[HSE] Sn₂TiO₄ (tin titanium oxide) in P4₂/mbc, Hf replacing Sn, substitution level 1/8 (remark: doubtful: a hybrid seldom loses a moment, so this one has probably kept a false state from its start): net spin moment of the cell = 0.000 μB, largest spin moment on one atom = 0.443 μB